DFT results

## InBiO2, slab model of the (10-10) surface, ≈9-Å-thick layer, indices in the ordered crystal's lattice basis
r²SCAN results
N(E) within ~0.2 eV of E_F: 0.156 states/eV per atom

## NiAgCu2Al6 [Cm], (010) surface, 6.2 Å film
LDA results
remark: doubtful
N(E) within ~0.2 eV of E_F: 0.320 states/eV per atom

## hexagonal HfNb2WN4 [P-6m2], (11-20) face, 4.5 Å slab
r²SCAN+SOC results
N(E) within ~0.2 eV of E_F: 0.365 states/eV per atom

## ZrAg4, slab model of the (110) surface, approx. thickness: 14 Å, orientation: {210} (parent cubic basis)
r²SCAN results
N(E) within ~0.2 eV of E_F: 0.378 states/eV per atom

## tetragonal MoPt2Cu [P4/mmm]
r²SCAN results
N(E) within ~0.2 eV of E_F: 0.540 states/eV per atom
average electron speed at the Fermi level: 5.407 10⁵ m/s

## orthorhombic SrIrIn2 [Cmcm], (001) face, 12.1 Å slab
r²SCAN results
N(E) within ~0.2 eV of E_F: 0.556 states/eV per atom

## tetragonal Ti2Pd2Ag [P4/mbm]
r²SCAN results
N(E) within ~0.2 eV of E_F: 0.809 states/eV per atom

## rhombohedral SrAu6Ge [R-3m], (11-20) face, 13.7 Å slab
r²SCAN results
N(E) within ~0.2 eV of E_F: 0.273 states/eV per atom

## PtGeSb [P21/c], (001) surface, 11.7 Å film
r²SCAN results
N(E) within ~0.2 eV of E_F: 0.278 states/eV per atom

## tetragonal Y2AuSi2 [P4/mbm], (100) face, 6.8 Å slab
HSE06 results
remark: doubtful
N(E) within ~0.2 eV of E_F: 0.354 states/eV per atom

## tetragonal Ta2W3 [P4/mmm]
r²SCAN results
N(E) within ~0.2 eV of E_F: 0.572 states/eV per atom

## MnAl3, slab model of the (100) surface, thickness ~9 Å, Ga replacing the outermost Al atoms
r²SCAN results
N(E) within ~0.2 eV of E_F: 0.399 states/eV per atom
spin polarization near E_F: 29.59 %
largest on-site spin moment: 4.061 Bohr magnetons

## tetragonal V3PdCu [I4mm], (110) face, 8.5 Å slab
r²SCAN results
N(E) within ~0.2 eV of E_F: 0.944 states/eV per atom

## Be4B [P4/nmm], (100) surface, 8.3 Å film
HSE06 results
N(E) within ~0.2 eV of E_F: 0.146 states/eV per atom

## tetragonal HfTa4C5 [I4/mmm], (110) face, 8.9 Å slab
PBEsol results
N(E) within ~0.2 eV of E_F: 0.266 states/eV per atom

## SrInN, slab model of the (100) surface, thickness ≈ 10 Å, indices referred to the ordered cell, Ag substituted for the outermost In
HSE06 results
remark: doubtful: the run may have ended in a false, metastable or unconverged electronic or spin state
N(E) within ~0.2 eV of E_F: 0.471 states/eV per atom

## BaAuSn3 [I4mm], (100) surface, 10.0 Å film
r²SCAN+SOC results
remark: doubtful
N(E) within ~0.2 eV of E_F: 0.287 states/eV per atom

## tetragonal LaPdAgSn2 [P4/nmm], (100) face, 6.8 Å slab
r²SCAN+SOC results
N(E) within ~0.2 eV of E_F: 0.734 states/eV per atom

## tetragonal NbMo2 [I4/mmm]
BLYP results
N(E) within ~0.2 eV of E_F: 0.521 states/eV per atom
average electron speed at the Fermi level: 7.513 10⁵ m/s

## orthorhombic TaMoO4 [Cmmm], (100) face, 13.9 Å slab
HISS results
N(E) within ~0.2 eV of E_F: 0.325 states/eV per atom

## tetragonal Ti2IrSi2 [P4/mbm], (100) face, 9.1 Å slab
HSE06 results
N(E) within ~0.2 eV of E_F: 0.350 states/eV per atom

## tetragonal BaAgGa3 [I4mm], (100) face, 4.5 Å slab
PBEsol results
remark: doubtful
N(E) within ~0.2 eV of E_F: 0.674 states/eV per atom

## tetragonal SrPd4Si4 [I4/m], (100) face, 8.3 Å slab
r²SCAN results
N(E) within ~0.2 eV of E_F: 0.255 states/eV per atom

## rhombohedral Ba2CaAu [R3m]
r²SCAN+SOC results
N(E) within ~0.2 eV of E_F: 1.154 states/eV per atom
average electron speed at the Fermi level: 2.178 10⁵ m/s

## Ta3WRu2, slab model of the (101) surface, ~9 Å thick ({310} of the parent cubic lattice), outermost Ru replaced by Pt
optB88-vdW results
N(E) within ~0.2 eV of E_F: 0.840 states/eV per atom

## inverse Heusler Fe2CoSi [F-43m], (110) surface, 5.9 Å film
optB88-vdW results
N(E) within ~0.2 eV of E_F: 0.797 states/eV per atom
spin polarization near E_F: -25.63 %
largest on-site spin moment: 2.649 Bohr magnetons

## Hf6CuAs2 [P-62m], (10-10) surface, 19.0 Å film
v2-sregTM results
N(E) within ~0.2 eV of E_F: 0.810 states/eV per atom

## tetragonal V2Pt3 [I4/mmm], (110) face, 5.7 Å slab
HSEsol results
N(E) within ~0.2 eV of E_F: 0.869 states/eV per atom

## monoclinic Pt2Ag5 [C2/m], (001) face, 12.4 Å slab
LDA results
N(E) within ~0.2 eV of E_F: 0.382 states/eV per atom

## tetragonal WRh2 [I4_1/amd], (001) face, 5.7 Å slab
HSE06 results
N(E) within ~0.2 eV of E_F: 0.640 states/eV per atom

## trigonal HgBi2 [P-3m1], (10-10) face, 15.6 Å slab
rVV10 results
N(E) within ~0.2 eV of E_F: 0.478 states/eV per atom

## hexagonal HfTiSi [P-62m], (10-10) face, 18.0 Å slab
OFR2 results
N(E) within ~0.2 eV of E_F: 0.758 states/eV per atom